Computed values

CdSn4Te5 in I4/mmm, (001) surface, 15.5 Å film by BEEF-vdW (remark: doubtful: it includes the strain energy of another functional's geometry) -> surface energy 0.23 J/m²
ordered LaTe0.75S0.25 in No. 166 by PET-OMat-S (machine-learned potential) -> lowest optical phonon at the zone centre (negative if imaginary) 56.25 cm⁻¹
Hg4Sr3ZnO8 (mercury strontium zinc oxide) in No. 166 by PBEsol -> shear modulus (Hill average) 14.14 GPa, Young's modulus (Hill average) 39.73 GPa, elastic constant C11 85.95 GPa, elastic constant C12 39.67 GPa, elastic constant C13 56.55 GPa, elastic constant C33 217.0 GPa
Nb-Pt-Sn compound Nb14PtSn in No. 65 by PBEsol -> bulk modulus 188 GPa
Y-Cu-Al compound Y3CuAl5, (10-10) slab, film thickness ~12 Å, plane indexed on the ordered lattice, La replacing the outermost Y atoms by rVV10 -> density of states within about 0.2 eV of the Fermi level 0.598 states/eV per atom
F1 La1 O3 Si1 in No. 189 by r²SCAN (remark: doubtful) -> hole mass (harmonic mean over directions) 2.636 m_e
P1 Se4 Y1 in No. 2, two-dimensional crystal, 1 layer thick by HSE06+D3(BJ) -> electron affinity 4.23 eV
Fe-Ga compound FeGa5 in No. 140, Zn at the Ga position (2-fold site), substituted fraction x = 1/20 by PBEsol (remark: doubtful) -> net spin moment of the cell 2.925 μB
Cu3 Se2 Te2 V1 in No. 35, neutral antisite vanadium on the Te sublattice, pure-element reservoirs, 32-atom supercell by PBEsol -> formation energy 4.84 eV
Cl1 Cs5 F4 in No. 12 by WC -> calculated smallest direct gap 5.045 eV
As4 Sc5 Se1 in No. 12, Sb at the As position (site 2 of 2), substituted fraction x = 1/12 by r²SCAN -> lattice constant a 6.733 Å, lattice constant b 19.46 Å, lattice constant c 3.891 Å, mean distance from the doped site to its 6 nearest neighbours 2.837 Å, change in volume per atom 1.574 %
MnFeSi2 (manganese iron silicide) in No. 123, Ru at the Fe position, substituted fraction x = 1/8 by LDA -> density of states within about 0.4 eV of the Fermi level 0.716 states/eV per atom
Nb-Pd-Ag compound NbPd14Ag in No. 123, neutral missing Pd atom (site 3 of 5), 32-atom host supercell by LDA -> density of states within about 0.4 eV of the Fermi level 1.141 states/eV per atom
YSc2N in R-3m, neutral Y vacancy, 36-atom cell by PBEsol -> mean outward shift of the defect site's first shell of neighbours -0.050 Å, largest shift of a host atom 0.673 Å
As1 La2 Pd2 Si1 in No. 187 by PBEsol -> lowest optical phonon at the zone centre (negative if imaginary) 27.90 cm⁻¹
Sr-Mg-Rh compound SrMg2Rh2 in No. 127, (100) surface plane, film 7.8 angstroms in thickness by rMGGAC -> work function 3.69 eV